{"compound": "CoGe", "space_group": "Pm-3m", "method": "DFT (PBEsol)", "electronic DOS in a window of about ±0.2 eV centered on the Fermi energy [states/eV per atom]": 0.866, "mean magnitude of the group velocity on the Fermi surface [10⁵ m/s]": 3.031, "spin polarisation of the electronic states near the Fermi level [%]": -55.73, "maximum site-projected spin moment [μ_B]": 0.743}